Simulation summary

DFT-PBE predicts that a two-dimensional structure of tungsten sulfide WS2 (+1% equibiaxial in-plane strain) has a VBM depth below vacuum of 5.63 eV. DFT-PBE predicts that a two-dimensional structure of Ga3Se2S has a VBM depth below vacuum of 5.91 eV.